Calculated properties

[DFT (r2SCAN)] Ti4WGe5Sb5 [Fmmm]: shear modulus = 46 GPa, elastic modulus (E) = 118 GPa
[r2SCAN+rVV10] K2CuVTe4 [Fddd]: density = 4.47 g/cm^3, energy relative to competing phases = 29 meV/atom, cohesive energy E_c = 3.29 eV atom⁻¹
[DFT (r2SCAN)] Na6WN4 [P6_3mc], neutral point defect Vac_{N}: change in total cell magnetization due to one vacancy = 1 μ_B
[r2SCAN+rVV10] Ac5Sc2Nb3Te5 [I4/mmm]: magnetic moment per atom = 0.00 μ_B/atom